Crystal & Space group & Functional & V/N [Å³/atom] \\
\hline
La₂ScTi & No. 25 & LDA & 25.0 \\